Calculations on the MoNiCu(11$\bar{2}$0) surface in P$\bar{6}$m2, hexagonal (thickness t = 6.1 Å) with HISS (remark: doubtful: it includes the strain energy of another functional's geometry) yield a surface formation energy of 2.7 J/m^2.

With PET-OMat-S (machine-learned potential), we obtain for the Ba$_{2}$SrCa(1 1 0) surface in P4mm, tetragonal (thickness t = 13.5 Å) a surface formation energy of 0.2 J/m^2.

With HSE06, we obtain for the IrRh$_{2}$In$_{4}$(10$\bar{1}$1) surface in R$\bar{3}$m, rhombohedral (thickness t = 3.8 Å) (remark: doubtful: it includes the strain energy of another functional's geometry) a surface formation energy of 1.3 J/m^2.

With HSE06, we obtain for the (11-20) surface of PbAl2ZrO6 in P-3m1 (6.9 Å film) a surface formation energy of 0.4 J/m^2.

With HSE06, we obtain for the low-cristobalite BeF$_{2}$(0 0 1) surface (thickness t = 9.9 Å) a surface formation energy of 0.7 J/m^2.

Calculations on the IrNiO$_{4}$(1 1 0) surface in I4$_{1}$md, tetragonal (thickness t = 8.8 Å) with HSE06 (remark: doubtful: it includes the strain energy of another functional's geometry) yield a surface formation energy of 1.5 J/m^2.

Calculations on the Ti$_{3}$GeC(1 1 0) surface in Cmcm, orthorhombic (thickness t = 9.1 Å) with SevenNet-l3i5 (machine-learned potential) yield a surface formation energy of 2.0 J/m^2.

Calculations on the HgZn$_{2}$S$_{2}$Te(1 0 0) surface in Imm2, orthorhombic (thickness t = 4.0 Å) with PET-MAD-S 1.6 (machine-learned potential) yield a surface formation energy of 0.3 J/m^2.

With MACE-MPA-0 (machine-learned potential), we obtain for the Ta$_{5}$Mo$_{4}$Co(1 1 0) surface in P4/mmm, tetragonal (thickness t = 6.8 Å) a surface formation energy of 2.6 J/m^2.

With PET-OMat-S (machine-learned potential), we obtain for the InGa$_{2}$AsSb$_{2}$(0 1 0) surface in Cm, monoclinic (thickness t = 6.5 Å) a surface formation energy of 0.4 J/m^2.

Calculations on the CsCrSe$_{2}$(11$\bar{2}$0) surface in R$\bar{3}$m, rhombohedral (thickness t = 7.7 Å) with r2SCAN+rVV10 (remark: doubtful: it includes the strain energy of another functional's geometry) yield a surface formation energy of 0.5 J/m^2.

With MACE-MPA-0 (machine-learned potential), we obtain for the BaAg$_{2}$Al$_{2}$(1 0 0) surface in I4/mmm, tetragonal (thickness t = 8.9 Å) a surface formation energy of 0.7 J/m^2.

With r2SCAN, we obtain for the PtAu$_{4}$(1 0 1) surface in I4/m, tetragonal (thickness t = 6.9 Å) a surface formation energy of 1.3 J/m^2.

With r2SCAN+D3(BJ)-ATM, we obtain for the Y$_{3}$PtIn$_{3}$Sn$_{2}$(10$\bar{1}$0) surface in P$\bar{6}$2m, hexagonal (thickness t = 19.5 Å) a surface formation energy of 0.8 J/m^2.

With PBEsol, we obtain for the RbNaCdO$_{2}$(0 0 1) surface in C2/c, monoclinic (thickness t = 4.8 Å) a surface formation energy of 0.4 J/m^2.

Calculations on the (100) surface of SrRhGe3 in I4mm (8.8 Å film) with HISS (remark: doubtful: it includes the strain energy of another functional's geometry) yield a surface formation energy of 0.9 J/m^2.

With PET-MAD-S 1.6 (machine-learned potential), we obtain for the LaTiSb$_{2}$(1 0 1) surface in P4/nmm, tetragonal (thickness t = 11.9 Å) a surface formation energy of 0.9 J/m^2.

Calculations on the KCN$_{6}$O$_{2}$(0 1 0) surface in P$\bar{1}$, triclinic (thickness t = 12.1 Å) with MS1 (remark: doubtful: it includes the strain energy of another functional's geometry) yield a surface formation energy of 0.1 J/m^2.

Calculations on the Nb$_{3}$WMo$_{2}$(0 1 0) surface in Cm, monoclinic (thickness t = 6.4 Å) with PBEsol yield a surface formation energy of 3.4 J/m^2.

With vdW-DF-cx, we obtain for the BaZnGa(0 1 0) surface in Pnma, orthorhombic (thickness t = 7.3 Å) (remark: doubtful: it includes the strain energy of another functional's geometry) a surface formation energy of 0.9 J/m^2.

Calculations on the K$_{2}$PtSb$_{2}$(1 0 0) surface in Cmcm, orthorhombic (thickness t = 13.8 Å) with mBEEF (remark: doubtful: it includes the strain energy of another functional's geometry) yield a surface formation energy of 0.2 J/m^2.

Calculations on the (100) surface of BaGaAl in P4/nmm (6.7 Å film) with SCAN+rVV10 (remark: doubtful: it includes the strain energy of another functional's geometry) yield a surface formation energy of 0.8 J/m^2.

Calculations on the ScHfSn(1 0 0) surface in P4/nmm, tetragonal (thickness t = 6.3 Å) with PET-OMat-S (machine-learned potential) yield a surface formation energy of 1.5 J/m^2.

Calculations on the (100) surface of InAlSe2 in C2/c (12.0 Å film) with BLYP (remark: doubtful: it includes the strain energy of another functional's geometry) yield a surface formation energy of 0.1 J/m^2.